Calculations on La$_7$Ir$_3$ (P6$_3$mc) with r2SCAN yield a reaction energy for releasing solid La of 0.19 eV per La atom.